Calculated properties

- the reaction N2H4* → NH2NH* + H* on Rh(111) precovered with 1.9 acac per nm², 1.57 nm² cell, acac: acetylacetonate: optB88-vdW//rev-vdW-DF2 (remark: not checked against measurements) reaction energy (each species adsorbed separately) 0.20 eV
- SiHF2* → SiHF* + F* on the Si-terminated C54-TiSi2(111) surface: rev-vdW-DF2 (remark: not checked against measurements) reaction energy (each species adsorbed separately) 0.19 eV
- the reaction MoO2(CH3)I* → MoO2I* + CH3* on Mo(110): RPBE//rev-vdW-DF2 (remark: this method puts whole depositions too far uphill; a bond is so stretched that an adsorbate may be little more than its pieces) reaction energy (each species adsorbed separately) -0.59 eV
- reaction IrO(EtCp)* → Ir(EtCp)* + O* on Ir(211): rev-vdW-DF2 (remark: this method puts whole depositions too far uphill) reaction energy (each species adsorbed separately) -0.93 eV